DFT results

formula & symmetry & theory & formation energy [eV per atom] \\
\hline
Ba4N2I & P2/m & r2SCAN+rVV10 & -1.0 \\